1. HfTi₃Ni₃Si₅ [Pm, monoclinic], neutral V_{Ti} (next to 4 Ni, 6 Si and 2 Ti), 24-atom supercell, elemental reference states: hybrid DFT (HSE06) (remark: doubtful: it includes the strain energy of another functional's geometry) defect formation enthalpy ΔHf 2.20 eV
2. CuPS₃ [P4₂/mnm, tetragonal], Se_{S} (2-fold site), substituted fraction x = 1/24: PET-MAD-S 1.6 (machine-learned potential) substitution energy 0.27 eV
3. CaMg₂PBi [P3m1, trigonal], neutral V_{Bi}, 45-atom simulation cell: vdW-DF2 calculated width of the largest electronic gap close to EF 0.982 eV, calculated energy gap between occupied and unoccupied states 0.000 eV
4. LaIrGe₂Si(100) surface [I4mm, tetragonal], 4.4 Å thick film: vdW-DF2 work function 4.08 eV
5. K₃Na₃Bi₂(112̄0) surface [P3m1, trigonal], 8.4 Å thick film: hybrid DFT (HSE06) valence band maximum below the vacuum level 2.87 eV
6. La₃ScO₆ [R3̄, rhombohedral], neutral V_{Sc} (site 2 of 2), 40-atom simulation cell: DFT (r2SCAN) mean outward displacement of first-shell atoms from the defect site 0.491 Å, largest host-atom relaxation distance 0.543 Å
7. LiFeAl₂O₆ [C2/m, monoclinic]: DFT (r2SCAN) (remark: not the ground state) largest single-site spin moment (m_max) 2.568 μ_B
8. Sc₃Ir₂Co(010) surface [Cmmm, orthorhombic], 13.4 Å thick film: PBEsol+DMFT largest persistent d-electron local moment in the paramagnet 0.779 μ_B, largest instantaneous d-shell magnetic moment 1.546 μ_B, ratio of the quasiparticle effective mass to the band mass 1.564
9. LaPtGe3 [P2/m], (110) surface, 12.0 Å film: OFR2 work function 3.67 eV
10. KZnSb [P6̄m2, hexagonal]: hybrid DFT (HSE06) calculated width of the largest electronic gap close to EF 1.216 eV, calculated energy gap between occupied and unoccupied states 1.216 eV
11. Ge7S3Se2Te2 [P1]: DFT-PBEsol lattice constant a 4.059 Å, b-axis lattice constant 8.833 Å, cell length c 9.647 Å
12. GaAlNP(110) surface [Pmc2₁, orthorhombic], 12.1 Å thick film: hybrid DFT (HSE06) valence band maximum below the vacuum level 5.74 eV
13. Co4Ni3 [Immm], (100) surface, 6.1 Å film: vdW-DF-cx work function 4.10 eV
14. wurtzite ZnTe [P63mc], Sn substituting for Te, 1 in 18: DFT-PBEsol (remark: doubtful) substitution energy 2.52 eV
15. CsCl-type RhAl, Nb_{Al}, substituted fraction x = 1/16: DFT-PBEsol electronic DOS in a window of about ±0.4 eV centered on the Fermi energy 0.471 states/eV per atom
16. Ca₂LaAg₂Ge₂, (112̄0)-oriented film, ~11 Å thick, indexed on the ordered crystal's axes, outermost Ag replaced by Au: hybrid DFT (HSE06) electronic DOS in a window of about ±0.2 eV centered on the Fermi energy 0.400 states/eV per atom